First-principles data

compound & symmetry & theory & remark & enthalpy of formation [eV atom⁻¹] & experiment \\
\hline
Al2 Ga2 Sr1 Y1 & Imm2, orthorhombic & SevenNet-l3i5 (machine-learned potential) & - & -0.4 & - \\
CdAl$_2$S$_4$ (cadmium thioaluminate) & P-42m, tetragonal & N12 & - & -0.8 & - \\
Sc2 Ti1 Zn1 & P4/mmm, tetragonal & optB86b-vdW & doubtful: it includes the strain energy of another functional's geometry & -0.1 & - \\
As4 Ca4 Cd1 Zn1 & Cm, monoclinic & rev-vdW-DF2 & - & -1.0 & - \\
Ba2AlNbO6 & Fm-3m & r2SCAN & - & -3.3 & - \\
Ba2 Co1 In1 & R3m, rhombohedral & BEEF-vdW & - & 0.0 & - \\
La1 Pd1 Si2 Zn1 & I-4m2, tetragonal & HSE06 & - & -0.9 & - \\
Cs1 I6 Lu1 Rb2 & R3, rhombohedral & HSE06 & doubtful: it includes the strain energy of another functional's geometry & -1.7 & - \\
Sc1 Zr4 & I4/m, tetragonal & TM & - & 0.0 & - \\
HfGa2 & Cmcm & TM & - & -0.5 & - \\
Al1 Na1 O4 V1 & I-4, tetragonal & LDA & doubtful: it includes the strain energy of another functional's geometry & -2.7 & - \\
Ge1 K2 Mg1 S4 & I-42m, tetragonal & PBEsol & - & -1.1 & - \\
Cs1 I1 O6 Pt1 & P312, trigonal & r²SCAN+D3(BJ)-ATM & - & -0.8 & - \\
cadmium germanium phosphide chalcopyrite & - & HSE06 & - & -0.2 & formation enthalpy -97.2 kJ/mol \\
Cl1 F3 Pt2 Te2 & P1, triclinic & LDA & - & -1.1 & - \\
Ag6In & C2/m & rev-vdW-DF2 & doubtful: it includes the strain energy of another functional's geometry & 0.0 & - \\
C2 In2 W1 Zr3 & P3m1, trigonal & r²SCAN+SOC & - & -0.6 & - \\
Ta2AuSi & P4/mmm & rSCAN & - & -0.2 & - \\
N3 Nb2 Ti2 & C2/m, monoclinic & rSCAN & doubtful: it includes the strain energy of another functional's geometry & -1.5 & - \\
As1 Fe5 & Cmmm, orthorhombic & LDA & doubtful: it includes the strain energy of another functional's geometry & 0.0 & - \\
Al2 Ga1 P3 & Immm, orthorhombic & PBEsol & - & -0.3 & - \\
Cu1 Mg4 Ni1 & I422, tetragonal & BEEF-vdW & - & -0.1 & - \\
Ga1 In2 Sb3 & I-4m2, tetragonal & LDA & - & -0.1 & - \\
Ca1 Mo2 O8 Zn1 & I-4, tetragonal & LDA & doubtful: it includes the strain energy of another functional's geometry & -2.5 & - \\
Bi1 Rb3 Se4 & I-43m, cubic & LDA & - & -0.8 & - \\
Al1 O6 Sc1 Sr2 & Fm-3m, cubic & PBEsol & - & -2.8 & - \\
Ta2Ni2Sn & Cmmm & r2SCAN & - & -0.1 & - \\
Fe1 Mn1 Te2 & P-4m2, tetragonal & BEEF-vdW & - & -0.1 & - \\
LiAgIn2Se4 & I-4 & AM05 & - & -0.6 & - \\
Pb3GeS3Se & Pmmm & PET-OMAD-S (machine-learned potential) & - & -0.4 & - \\
V$_2$H (divanadium hydride) & I4$_1$/amd, tetragonal & HSE06 & - & -0.2 & - \\
Mo1 N1 V2 & C2/m, monoclinic & PBEsol & - & -0.7 & - \\